DFT results

compound, system, method, "orientationally averaged static dielectric constant, clamped cell", static relative permittivity εr along the long axis a at constant strain, clamped static relative permittivity along b, "polar-axis (c) static dielectric constant, strain-clamped"
Pca2₁ ZrO2 with 18.8% Ti on the cation sites, "zero stress, one Zr26Ti6O64 special quasirandom structure (SQS)", r2SCAN meta-GGA, 33.2, 24.2, 36.8, 38.5